Simulation summary

Ti<sub>2</sub>ZnN<sub>2</sub> (titanium zinc nitride) [P4mm] | PBE | density: 4.132 g/cm³ | mean distance to the nearest neighbour: 1.994 Å | lattice constant a: 3.922 Å | lattice constant c: 4.942 Å | mean distance from the Zn site to its first shell of neighbours: 2.005 Å